At the DD-RSH-CAM with spin-orbit coupling level, Mg₅Sn₂Se₃I₈ in #164 shows a calculated bandgap energy of 1.23 eV.
According to r²SCAN, KLiGeAs₂ in #119 has a calculated bandgap energy of 0.00 eV.
At the HSE06 level, MgAl₂SiN₄ in #121 shows a calculated bandgap energy of 4.48 eV.
At the HSE06 level, Ag2MgGeS4 in I-4 shows a calculated bandgap energy of 2.43 eV.
At the HSE06 level, ordered In₁.₅Al₀.₅O₃ in #62 shows a calculated bandgap energy of 2.97 eV.
According to HSE06, Ho₂SiO₅ (holmium monosilicate) in #14 (remark: 4f levels left out) has a calculated bandgap energy of 6.51 eV.
At the r2SCAN+U level, CuReO₄ (copper(I) perrhenate) in #14 shows a calculated bandgap energy of 0.98 eV.
At the PBEsol level, Y17Zr20N40 in R3m shows a calculated bandgap energy of 0.00 eV.
At the HSE06 level, ordered BiCd₀.₅Zn₀.₅O₂Cl in #6 shows a calculated bandgap energy of 4.25 eV.
At the HSE06 level, GdTiNbO6 in Pnc2 shows a calculated bandgap energy of 4.93 eV.
According to r²SCAN, NiZr₂N₃ (nickel zirconium nitride) in #11 has a calculated bandgap energy of 0.26 eV.
At the HSE06 level, Nb4P2S21 in C2 shows a calculated bandgap energy of 2.17 eV.
At the HSE06 level, MgIn₂GeN₄ in #121 shows a calculated bandgap energy of 1.95 eV.
At the GW (G0W0 from r2SCAN) level, Mg2PdO4 in P4122 shows a calculated bandgap energy of 3.49 eV.
At the HSE06 level, ordered NaBa₁.₅Sr₁.₅CaB₃N₆ in #2 shows a calculated bandgap energy of 3.28 eV.
At the HSE06 level, KLiO (potassium lithium oxide) in #64 shows a calculated bandgap energy of 4.00 eV.
At the HSE06 level, MnV₂Se₃ (manganese vanadium selenide) in #194 shows a calculated bandgap energy of 2.64 eV.
At the r²SCAN level, Na₃Ge₃TaSi₂O₁₄ in #1 shows a calculated bandgap energy of 3.75 eV.
At the HSE06 level, PbTiSnO₆ (lead titanium tin oxide) in #102 shows a calculated bandgap energy of 2.99 eV.
At the DD-r2SCANH with spin-orbit coupling level, ordered Mg₀.₅Cd₀.₅As₂ in #22 shows a calculated bandgap energy of 1.59 eV.
According to HSE06+D3, MoAs2Se in P-1 has a calculated bandgap energy of 0.00 eV.
According to r²SCAN, LiSr₄B₃N₆ in #229 has a calculated bandgap energy of 2.58 eV.
At the HSE06 level, Ca3Y4F18 in I-43m shows a calculated bandgap energy of 9.72 eV.
According to DD-RSH-CAM with spin-orbit coupling, V₂WO₈ (vanadium tungsten oxide) in #164 has a calculated bandgap energy of 3.97 eV.
According to r²SCAN, Dy₃Ni₇B₂ (dysprosium nickel boride) in #194 (remark: 4f levels left out) has a calculated bandgap energy of 0.00 eV.
At the HSE06 level, CsAgHfTe₃ (cesium silver hafnium telluride) in #11 shows a calculated bandgap energy of 0.80 eV.
At the HSE06 level, TiMo₆S₁₄Br₁₂ in #166 shows a calculated bandgap energy of 2.47 eV.
According to r2SCANh, calcite-type indium borate in #167 has a calculated bandgap energy of 4.57 eV. When it is measured, the band gap is 5.3 eV (calcite type, powder).
According to HSE06, Al₂TeS₄ in #87 has a calculated bandgap energy of 2.58 eV.
At the HSE06 level, Mn(NO₃)₂ (manganese nitrate) in #205 shows a calculated bandgap energy of 4.30 eV.
At the HSE06 level, ScHf4TaO12 in P21 shows a calculated bandgap energy of 5.23 eV.
At the HSE06 level, Mg₇Al₂W₄Mo₄N₁₈H₂ in #164 shows a calculated bandgap energy of 0.77 eV.